Calculated properties

Crystal; Symmetry; System; Method; Remark; Result
OH-terminated α-cristobalite SiO₂(101) with 4.9 single Si-OH groups per nm²; -; "band of the twist of CH2 bonded to C and O (the higher in wavenumber of 2 such; one mode per cell) at the reacting site after the step O-HfCl3* + glycol → O-HfCl2(OCH2CH2OH)* + HCl (earlier: HfCl4 binds at O-H and loses Cl as HCl), in-plane cell area of 1.6 nm²"; GGA-PBEsol; "such values missed their lab check in r2SCAN+rVV10; another conformer than in r2SCAN+rVV10; the product may have lower forms"; vibrational frequency in the harmonic approximation 1247 cm-1
zinc-blende ZnS(110), with one H2S for each top Zn, a third of them split into SH and H; -; "band of the Mo-O stretch of O bonded to Mo (the higher in wavenumber of 2 such; one mode per cell) at the reacting site after the step S-H* + MoO2Cl2 → S-MoO2Cl* + HCl, 1.2 nm² cell"; GGA-PBEsol; the product may have lower forms; vibrational frequency in the harmonic approximation 994 cm-1
a-InGaZnO₄ (6.9 OH/nm²); -; "band of the bend of OH bonded to Al and In (the lower in wavenumber of 2 such; one mode per cell) at the reacting site before the step O-H* + O-AlCl2* → (O)2AlCl* + HCl (earlier: AlCl3 monomer binds at O-H and loses Cl as HCl), in-plane cell area of 1.2 nm²"; r2SCAN+rVV10; "such values missed their lab check in r2SCAN+rVV10; one small patch, and a learned potential made the glass; other bonds also changed, which the equation doesn't show"; vibrational frequency in the harmonic approximation 890 cm-1
alpha-alumina; R3̄c; N–Zr defect pair (N_O–Zr_Al), charge -1, C1 symmetry, local vibrational mode: the only one; HSE06 at r2SCAN's lattice; "its lab check passed, but had no case like this; may lie within the host's longitudinal optical band"; vibrational frequency in the harmonic approximation 920 cm-1
H-passivated Si(100)-2×1 surface made up of H–Si–Si–H dimers; -; "band of the skeletal bend at CH bonded to two C and Hf (mixed with the bend of CH bonded to two C and Hf; the highest in wavenumber of 3 such; 2 modes per cell) at the reacting site after the step Si-H* + Hf(MeCp)2Me(OMe) → Si-Hf(MeCp)2(OMe)* + CH4, in-plane cell area of 1.2 nm²"; rev-vdW-DF2; the product may have lower forms; intensity-weighted average harmonic wavenumber 837 cm-1
GaN (gallium nitride); -; Fe–S defect pair (Fe_Ga–S_N), charge 0, Cs symmetry, local vibrational mode: the 3rd highest of 3, in a phonon gap; RPBE at r2SCAN's lattice; its lab check passed, but had no case like this; vibrational frequency in the harmonic approximation 396 cm-1
4H-silicon carbide; -; N–P defect pair (N_C–P_Si), 4H polytype, charge 0, Cs symmetry, local vibrational mode: the highest of 3, mostly of atoms other than the defect's P and N, in a phonon gap; r²SCAN; its lab check passed, but had no case like this; vibrational frequency in the harmonic approximation 696 cm-1
β-phase Si₃N₄ (0001) surface with areal densities of 6.0 NH₂/nm² and 6.0 NH/nm²; -; band of the antisymmetric N-H stretch of weakly hydrogen-bonded NH2 bonded to Hf and Si (one mode per cell) at the reacting site before the step N-Hf(NH2)(NEtMe)2* + NH3 → N-Hf(NH2)2(NEtMe)* + HNEtMe (earlier: Hf(NEtMe)4 binds at N-H and loses NEtMe as HNEtMe, then NH3 replaces the grafted group's NEtMe with NH2, releasing HNEtMe), in-plane cell area of 1.5 nm²; rev-vdW-DF2; such values missed their lab check in r2SCAN+rVV10; vibrational frequency in the harmonic approximation 3421 cm-1
C; Fd-3m; interstitial C, charge +1, D2 but nearly D2d symmetry, local vibrational mode: the 2nd highest of 2; r²SCAN; -; "vibrational frequency in the harmonic approximation 1524 cm-1; harmonic vibrational wavenumber after ¹²C → ¹³C isotopic substitution of the defect's C 1496 cm-1"
bare InP(110); -; "band of the umbrella of CH3 bonded to N (mixed with the antisymmetric deformation of CH3 bonded to Si; 2 modes per cell) at the reacting site after the step SiMe3(NMe2) → SiMe3* + NMe2*, in-plane cell area of 1.5 nm²"; r2SCAN+rVV10; the product may have lower forms; "intensity-weighted average harmonic wavenumber 1429 cm-1; harmonic wavenumber with deuterium substituted for hydrogen 1087 cm-1"
aminated monoclinic HfO₂(001) covered with bridging NH₂ (3.8 per nm²) and bridging OH (3.8 per nm²); -; loss peak (mostly the O-H stretch of hydrogen-bonded OH bonded to two Hf) in the infrared difference spectrum (after less before, reacting groups only, field normal to the surface, 20 cm-1 line width) of the step N-H* + HfCl4 → N-HfCl3* + HCl, in-plane cell area of 1.1 nm²; r2SCAN+rVV10; "such values missed their lab check in r2SCAN+rVV10; the product may have lower forms"; vibrational frequency in the harmonic approximation 3070 cm-1
Ge (germanium); -; Al–H defect pair (Al_Ge–Hᵢ), at the measured lattice, charge 0, Cs symmetry, local vibrational mode: the highest of 5, an asymmetric Ge-H-Al stretch; RPBE; "the cell may be too small; rough, as the stretch pulls hard on its neighbours"; harmonic wavenumber for a supercell of 64 lattice sites with single-k-point sampling 1850 cm-1
AlN(10-10), with one NH2 on each top Al and one H on each top N; -; "band of the rock of NH2 bonded to Hf (mixed with the antisymmetric Hf-N stretch of NH2 bonded to Hf; the higher in wavenumber of 2 such; one mode per cell) at the reacting site before the step N-H* + N-Hf(NH2)3* → (N)2Hf(NH2)2* + NH3 (earlier: HfCl4 binds at N-H and loses Cl as HCl, then NH3 replaces the grafted group's Cl with NH2, releasing HCl (three times)), 0.9 nm² cell"; r2SCAN+rVV10; -; vibrational frequency in the harmonic approximation 609 cm-1